- tetragonal Nb4N3 (I4/mmm), V solute, chemical-potential range limited by precipitation of the pure elements or by vacancies forming spontaneously, without other compounds as competing phases: optB86b-vdW on r2SCAN geometries (remark: the same calculation in r2SCAN missed its lab check) equilibrium activation energy for diffusion by the Nb vacancy mechanism, relative to its most stable site (Nb-rich limit) 5.17 eV, Q (V_Nb mechanism, equilibrium, N-rich, from the most stable site) 3.16 eV